Computed values

- rutile tin(IV) oxide [P42/mnm, #136], F interstitial (F_i): the study of a defect (r2SCAN, against HSE06's band edges) energy of formation of the defect with the Fermi energy at the gap centre, in the growth limit that favours it 3.07 eV, energy to form the interstitial from its elemental reservoir at a mid-gap Fermi level 0.65 eV